DFT results

Calculations on YbCsO2 in R-3m, no. 166 with PBEsol yield a V/N of 17.2 Å^3/atom.
Calculations on CoCr3 in Pm-3n, no. 223 (-1.6% uniaxial strain along [001]) with HSEsol yield a net magnetization of 0.74 Bohr magnetons per atom.
Calculations on NiPt in Pmmn, no. 59 with PBEsol yield a D_calc of 16.30 g cm⁻³, an average nearest-neighbor distance of 2.511 Å, an a-axis length of 2.671 Å, a b-axis length of 3.688 Å, a c-axis lattice parameter of 5.251 Å and a ⟨d⟩ from the Ni site to its 12 NNs of 2.616 Å.
Calculations on V3Cr4 in R-3 (at 5 GPa) with PBEsol yield a D(E) averaged from about 0.4 eV below to about 0.4 eV above EF of 0.824 states/eV per atom.
Calculations on Pt3SrB in P4mm, no. 99 (on the lattice of CaPt3B) with PET-OMat-S (machine-learned potential) yield a bulk modulus B0 of 184 GPa.
With rVV10, we obtain for AlGa2Te4 in Aem2, no. 39 (remark: doubtful: it includes the strain energy of another functional's geometry) an enthalpy of formation of -0.25 eV per atom.
Calculations on NOBrF4 in I4cm, no. 108 (at 1 GPa) with DD-PBE0 yield a theoretical minimum direct band gap of 4.139 eV.
With r2SCAN, we obtain for SnAu14Mn in P4/mmm, no. 123 a V/N of 17.8 Å^3/atom.
Calculations on Cr2Sc2Ba3As2O5 in I4/mmm, no. 139 (-3% biaxial strain in the (100) plane) with r²SCAN-L yield a theoretical band gap Eg of 0.00 eV.
With r²SCAN+rVV10, we obtain for Sn2SiSSe5 in P3m1, no. 156 an enthalpy of formation of -0.39 eV per atom.
With r²SCAN+SOC, we obtain for LaCaSe2 in P4/mmm, no. 123 a D(E) averaged from about 0.2 eV below to about 0.2 eV above EF of 0.348 states/eV per atom and a Fermi-surface average of vF of 6.993 10⁵ m/s.
Experiment gives UAsTe (UGeTe type, I4/mmm) an ordered moment of 1.6 μB (for U). With r2SCAN, we obtain for UAsTe in P4/nmm, no. 129 a C13 of 48.07 GPa, a C33 of 89.00 GPa, a C44 of 43.00 GPa, a maximum site-projected spin moment of 2.418 Bohr magnetons, a polycrystalline Poisson's ratio ν (Hill average) of 0.259 and an aggregate compressional wave velocity VP of 3.606 km s⁻¹.
With PBEsol, we obtain for CdSiO3 in P21/c (-2% uniaxial strain along [010]) a static relative permittivity of 8.7.
Calculations on BiAs3Se6 in P21/m, no. 11 (-0.75% biaxial strain in the (001) plane) with GW (G0W0@r²SCAN) yield a theoretical minimum direct band gap of 1.224 eV.
Calculations on Nb2Hf3C3N2 in I4/mmm, no. 139 with PBEsol yield an enthalpy of formation of -1.23 eV per atom.
With mTASK, we obtain for ordered Cd0.75Zn0.25Se0.75Te0.25 in Pmm2, no. 25 a theoretical band gap Eg of 2.03 eV.
With PBEsol, we obtain for B2 rhodium aluminide (+2% biaxial strain in the (110) plane) a V/N of 13.6 Å^3/atom.
With r2SCAN, we obtain for Ni3Pd3GeSi5 in P4mm, no. 99 (-3.6% uniaxial strain along [110]) a mean transverse strain ε_trans of 0.865 %.
With GFN1-xTB (tight binding), we obtain for In6NPAs4 in Pm a V/N of 25.3 Å^3/atom.
Calculations on GaVF3 in Pm-3m, no. 221 with PBEsol+U yield a theoretical band gap Eg of 1.05 eV.
With LDA, we obtain for InGa2 in I4/mmm a D(E) averaged from about 0.2 eV below to about 0.2 eV above EF of 0.379 states/eV per atom and a Fermi-surface average of vF of 11.39 10⁵ m/s.
Calculations on TlCdSbBr6 in P312 with LDA (remark: doubtful: it includes the strain energy of another functional's geometry) yield an enthalpy of formation of -0.97 eV per atom.
With r²SCAN-L, we obtain for HgLi2GeS3Se in Cc, no. 9 (remark: doubtful: it includes the strain energy of another functional's geometry) a total energy with respect to the Cm-ordered phase of 11.74 meV/atom.
With PBEsol, we obtain for U2AsN2 in P-3m1, no. 164 an enthalpy of formation of -1.29 eV per atom.